ferroelectric orthorhombic hafnium oxide, Sr_Hf–Ta_Hf complex, charge -2, spin 1/2, about C1 symmetry, nucleus: Ta with 7 O at 1.90 to 2.30 Å, part of the defect and with the most spin by DD-PBE0 on HSE06 geometries (remark: the electron may be partly the host's own) => Voronoi spin population of the atom 0.703 electrons
4H-silicon carbide, B_C–P_C complex, 4H polytype, charge +1, spin 1/2, on the quasi-cubic site of C and the quasi-cubic site of C, about C1 symmetry, nucleus: C with 4 Si at 1.88 to 1.90 Å, 3.07 Å from the atom with the most spin by r2SCAN on HSE06 geometries => Voronoi spin population of the atom 0.073 electrons
cubic Y2O3 [Ia-3], Si on Y's site next to a vacancy of O, charge 0, spin 1/2, on the Y site with 6 O at a mean 2.28 Å, about C1 symmetry, nucleus: Y with 5 O at 2.17 to 2.33 Å, 3.95 Å from the atom with the most spin by PBEsol on HSE06 geometries (remark: this charge is never the stable one) => Voronoi spin population of the atom 0.085 electrons
α-Al2O3 [R-3c], C on O's site next to F on O's site, charge +1, spin 1, about C1 symmetry, nucleus: F with 2 Al at 1.87 to 1.97 Å, part of the defect, 2.74 Å from the atom with the most spin by PBEsol on HSE06 geometries (remark: the ground state is unsure) => Voronoi spin population of the atom 0.003 electrons